Pbcn Hf0.5Zr0.5O2 (100) slab in vacuum (6 cation layers), (hkl) in the 4.9 × 5.7 × 5.2 Å cell setting, Hf/Zr ordered in alternate planes, in-plane εxx = εyy = +3%, no adsorbates by one-shot HSE06 on r2SCAN+rVV10 orbitals and geometries (remark: not checked against measurements; the k-mesh can miss a band edge) → bulk-referenced electron affinity (average of the two surfaces) 2.80 eV
amorphous In-Ga-Zn oxide (In:Ga:Zn = 10:1:1), O atom (neighbours In at 2.08 Å (which has 5 O), In at 2.19 Å (5 O), In at 2.21 Å (5 O), In at 2.27 Å (5 O)), defect-free, quenched sample 1, 1 eV broadening, energy scale calibrated to ZnO's measured peak by r2SCAN with a full core hole (remark: not checked against measurements; a learned potential made the glass) → O K-edge absorption cross section at the 1st of 2 peaks 1.04 Mb, cross section at the 2nd of 2 maxima in the O K-edge NEXAFS 0.86 Mb
dissociation of PtCl3 into PtCl2 and Cl in the gas phase by r2SCAN-D4//ωB97X-D3(BJ) (remark: not checked against measurements) → 0 K bond dissociation energy 2.00 eV
4H-SiC in P63mc, interstitial Fe, 4H polytype, charge +2, no free-carrier scattering, 1e20 defects/cm³, averaged over directions by HSE06 (partly with r2SCAN force constants) + T-matrix and Boltzmann transport (remark: the same calculation in r2SCAN missed its lab check on dopants that give free carriers; the defect's scattering is probably a little low) → lattice thermal conductivity reduction at room temperature 51 %, extra thermal resistivity at room temperature 2.2 m K/kW
P42/nmc-phase HfO2 whose cation sites are 18.8% Yb and whose O sites are 4.69% vacant, the vacancies compensating the dopant, zero pressure, one Hf26Yb6O61 SQS by DFT (PBEsol) (remark: not checked against measurements; the tetragonal cell is distorted, and is tetragonal only on average; nearer to cubic than to tetragonal; 4f levels left out) → calculated E_gap (counting any defect levels) 4.18 eV
the gas-phase ion-pair formation e⁻ + AcOMe → CH3OC(O)CH2⁺ (rearranged) + H⁻ + e⁻, parent molecule: methyl acetate by CCSD(T)//ωB97X-D3(BJ) (remark: not checked against measurements) → 0 K thermochemical limit for the reaction 11.94 eV
aqueous reaction HF + H10N6OSi4 (SMILES O[Si]12N[SiH]3N[SiH](N[SiH](N3)N1)N2) → H11FN6OSi4 (SMILES N[SiH]1N[SiH]2N[SiH](N1)N[Si](O)(F)N2), 1 molar in pure water, molecules treated as undissociated, explicit solvent omitted by PBE0-D3(BJ)/SMD//B3LYP-D4 (remark: checked against only a few measurements; the continuum hydrates HF too weakly) → Gibbs free energy change for the reaction at 25 °C -125.0 kJ/mol
amorphous Si3N4 film surface with NH2 and NH site densities of 4.3 and 4.3 nm⁻², respectively, C6H6 adsorbed, 1.16 nm² supercell by transition-state theory on rev-vdW-DF2//r2SCAN+rVV10 (remark: not checked against measurements; one patch of a glass that a learned potential made; the slab has a lower form) → Arrhenius activation energy for molecular desorption (250 °C) 0.35 eV, log10 of the molecular desorption rate constant in s⁻¹ at 150 °C 10.8, log10 of the molecular desorption rate constant in s⁻¹ at 250 °C 11.6, log10 of the molecular desorption rate constant in s⁻¹ at 350 °C 12.2, log10 of the molecular desorption rate constant in s⁻¹ at 450 °C 12.5
(Li, Hf)-codoped w-GaN with Li on 4.17% and Hf on 8.33% of cation sites, zero pressure, one Ga42Hf4Li2N48 SQS by r2SCAN+rVV10 (remark: this method missed its lab check) → high-frequency dielectric constant perpendicular to the c axis 5.54, ε∞ (E ∥ c) 5.72
the reaction Ru(CH3C(CH2)CC(CH2)CH3)(EtCp)* → Ru(EtCp)* + CH3C(CH2)CC(CH2)CH3* on Ru(10-11) by harmonic transition-state theory on optB88-vdW//rev-vdW-DF2 (remark: the same calculation in rev-vdW-DF2 missed its lab check on barriers) → log₁₀ of the forward rate constant kf (s⁻¹) at 200 °C 10.8, log₁₀ of the forward rate constant kf (s⁻¹) at 300 °C 11.2, log₁₀ of the forward rate constant kf (s⁻¹) at 400 °C 11.5, log10 of the backward rate constant in site⁻¹ s⁻¹ at 300 °C and unit coverages 3.5
amorphous In-Ga-Zn oxide (In:Ga:Zn = 2:1:2), Zn atom (bonded to 4 O; 2.80 Å from the defect) at interstitial H (charge +1; as a hydroxyl; nearest metals Ga at 2.4 Å, In at 2.4 Å, In at 2.7 Å, Zn at 2.8 Å and Zn at 3.0 Å) by LAK on r2SCAN geometries (remark: such values missed their lab check; a learned potential made the glass) → electric quadrupole interaction constant C_Q(⁶⁷Zn) -13.4 MHz
amorphous HfO2 with 6.7 OH/nm², reaction O-H* + Hf(MeCp)2Me(OMe) → O-Hf(MeCp)2Me* + MeOH (Hf(MeCp)2Me(OMe) = methoxo(methyl)bis(methylcyclopentadienyl)hafnium) at a full inhibitor layer of (dimethylamino)trimethylsilane (bound by SiMe3(NMe2) + H* → SiC3H9* + C2H7N; 2.5 per nm²), less one molecule per cell,, 10 Pa gas pressure, 1.19 nm² cell by transition-state theory on rev-vdW-DF2//r2SCAN+rVV10 (remark: not checked against measurements; one patch of a glass that a learned potential made; with estimated vibrations) → log10 k_fwd (k_fwd in s⁻¹, adsorbed reactant) at 250 °C -5.8